Simulation summary

Formula  Case  Theory  Remark  Result
a-InGaZnO4 (low density, 5.53 g/cc)  Ga atom (bonded to 4 O; 3.95 Å from the defect) at an O vacancy holding two H (charge +2; as one H on metal and a hydroxyl; the missing O was bonded to 2 In and 1 Zn; nearest metals In at 2.1 Å, In at 2.1 Å, Zn at 2.6 Å, Zn at 3.6 Å and Zn at 3.6 Å)  r²SCAN  such values missed their lab check; a learned potential made the glass  quadrupole coupling C_Q of ⁷¹Ga -24.5 MHz; field-gradient asymmetry η 0.51
clean (111) facet of Cu  reaction AlMe3 → C3H8Al* + H* (by C-H scission; AlMe3 = trimethylaluminium) at a full inhibitor layer of acetic acid (bound by AcOH → C2H3O2* + ½ H2; 6.7 per nm²), less one molecule per cell,, 1.48 nm² cell, gas at 10 Pa  transition-state theory on r2SCAN+rVV10  not checked against measurements; assumes that the H is carried off; the inhibitors move aside, over an unknown barrier; with estimated vibrations  log10 of the net rate per site in s⁻¹, ignoring competing reactions (150 °C) -4.5; log10 of the net rate per site in s⁻¹, ignoring competing reactions (250 °C) -2.4; log10 of the net rate per site in s⁻¹, ignoring competing reactions (350 °C) -2.0
cyclo-CH2CH2CH2CHCH adsorption structure on IrAl(110) with Al/Ir surface termination  -  detailed balance with unit sticking on optB88-vdW//rev-vdW-DF2  the same calculation in rev-vdW-DF2 missed its lab check on binding energies  log10 of the desorption rate constant in s⁻¹ (200 °C) 4.5; log10 of the desorption rate constant in s⁻¹ (300 °C) 6.8; log10 of the desorption rate constant in s⁻¹ (400 °C) 8.4
gas-phase reaction Hacac → CH3CCC(CH3)O + H2O  Hacac: acetylacetone (enol)  transition-state theory on CCSD(T)//PBE0-D3(BJ) with Lindemann falloff  the same calculation in ωB97M-V missed its lab check on main-group rates  log10 of the rate constant in s⁻¹ (300 °C, in 100 Pa of N2) -19.7
reaction 1/2 [CoCl2]2(g) + 3/2 Si2H6(g) → CoSi2(s) + SiCl2(g) + 9/2 H2(g)  -  ωB97M(2) with measured sublimation enthalpies and rev-vdW-DF2's formation energy of the solid  the same calculation in ωB97M-V missed its lab check  reaction enthalpy at 298 K -2.27 eV
near-interface Si vacancy in a pseudomorphic Si0.75Ge0.25/Si(001) heterostructure  2.0 Å into the Si from interface 1, at a site bonded to 4 Si, Fermi level at the VBM of Si0.75Ge0.25, against Si  HISS  one site in one model; not checked against measurements  formation energy (charge -2) 6.25 eV
clean (110) facet of Mo  MoO2Cl2 adsorbed on a full inhibitor layer of chlorotrimethylsilane (bound by SiMe3Cl → SiC3H9* + Cl*; 2.0 per nm²), 1.54 nm² cell  transition-state theory on optB88-vdW//r2SCAN+rVV10  not checked against measurements; the inhibitors move aside, over an unknown barrier; with estimated vibrations  Arrhenius activation energy of molecular desorption (400 °C) 3.52 eV; log10 of the rate constant of molecular desorption in s⁻¹ (250 °C) -15.8; log10 of the rate constant of molecular desorption in s⁻¹ (400 °C) -8.2; log10 of the rate constant of molecular desorption in s⁻¹ (550 °C) -3.4
rutile germanium oxide  substitutional H impurity at the O site (H_O)  DD-RSH-CAM  -  distance from the H atom to its nearest neighbour, Ge (charge +1) 1.84 Å; displacement of the H atom from the lattice site (charge +1) 0.14 Å; distance from the H atom to its nearest neighbour, Ge (charge -1) 1.48 Å; displacement of the H atom from the lattice site (charge -1) 0.57 Å
free-standing (10-10) film of 4 cation layers cut from hexagonal (P-3m1) La2O3  indexed on a 3.9 × 3.9 × 6.1 Å cell, bare  HSE06 on r2SCAN+rVV10 geometries  this method missed its lab check; it may have no barrier to the lower form; only metastable; the k-mesh can miss a band edge  ionisation energy (from the bulk band edge, face with the higher vacuum level) 6.22 eV; ionisation energy (from the bulk band edge, face with the lower vacuum level) 6.19 eV
the aqueous equilibrium [Ni(H2O)6]²⁺ + C7H5N2⁻ ⇌ [Ni(C7H5N2)(H2O)5]⁺ + H2O  ligand, in any protonation state: benzimidazole  r2SCAN-D4/SMD//B3LYP-D4 with no outer waters  the same calculation in ωB97M-V/SMD missed its lab check; the method's mean absolute error on like measurements is 8.8 log units  log10 of the binding constant at 25 °C 9.7
near-interface V_Si in the Si(001)/SiO2 system, interface model 3  4.8 Å into the Si from interface 2, at a site bonded to 4 Si  r²SCAN  one site in one model; one charge is only metastable; a nearby site is lower; a lower state of another sort isn't counted; not converged with the cell's size; the same calculation in HSE06 missed its lab check  transition level above valence band of Si (+2/+1) -0.26 eV; transition level above valence band of Si (+1/0) -0.03 eV
gaseous ZnBr  name: zinc monobromide  binary-encounter-Bethe (BEB) theory on Hartree-Fock orbitals with an ωB97M-V threshold  not checked against measurements  electron-impact ionization rate coefficient (Maxwellian electrons, kT = 2 eV) 3.9e-16 m³/s; electron-impact ionization rate coefficient (Maxwellian electrons, kT = 3 eV) 2.7e-15 m³/s; electron-impact ionization rate coefficient (Maxwellian electrons, kT = 5 eV) 1.5e-14 m³/s; electron-impact ionization rate coefficient (Maxwellian electrons, kT = 10 eV) 6.4e-14 m³/s
the gas-phase dissociation IrMeCl3⁺ → IrMeCl2⁺ + Cl  -  ωB97M-V//ωB97X-D3(BJ)  not checked against measurements; a ground state's spin is unsure  dissociation energy at 0 K 2.75 eV
the gas-phase reaction WHF5 → WF4 + HF  -  ωB97M-V//PBE0-D3(BJ)  not checked against measurements  reaction enthalpy at 298 K 76.8 kJ/mol; Gibbs energy of reaction at 298 K and 1 bar 33 kJ/mol; Gibbs energy of reaction at 500 K and 1 bar 3 kJ/mol; Gibbs energy of reaction at 700 K and 1 bar -27 kJ/mol
4H-carborundum  Fe interstitial (Fe_i), net spin 2 μB at charge +2 and 3 μB at charge +1, in a metastable form at charge +2  r²SCAN  a lower electronic state was found; such values missed their lab check  relaxation energy (charge +2, from the geometry of charge +1) 0.36 eV; Huang Rhys factor (charge +2, from the geometry of charge +1) 6.7; effective phonon energy (charge +2, along the +2/+1 configuration coordinate) 47 meV; relaxation energy (charge +1, from the geometry of charge +2) 0.37 eV; Huang Rhys factor (charge +1, from the geometry of charge +2) 6.9; effective phonon energy (charge +1, along the +2/+1 configuration coordinate) 45 meV
the reaction Nb(CH3)2* → Nb(CH2)(CH3)* + H* on Si-terminated NbSi2(10-12)  -  rev-vdW-DF2  -  C-H distance in the transition state (breaking bond) 1.63 Å; magnitude of the transition state's imaginary frequency (rigid slab) 1051 cm-1; net Bader charge on the adsorbate in the transition state -0.99 e; zero-point correction to the forward barrier -0.16 eV